When a surface Rh atom (bonded to 9 Rh, and to Co of the adsorbate; level with the adsorbate-free surface's top heavy atom) beside reacted Co(CO)3(NO) (split into C2CoNO3 (on Rh) and CO (on Rh)) on adsorbate-free Rh (111) facet (areal coverage of 1.01 per square nanometer) is calculated with RPBE ΔSCF on r²SCAN+rVV10 geometries (remark: its lab check passed, but had no case like this; other products may be lower), the Rh 3d5/2 binding energy (referenced to the Fermi level, calibrated to one measured line) is 306.85 eV and the Rh 3d5/2 core-level shift with respect to the substrate line is -0.37 eV.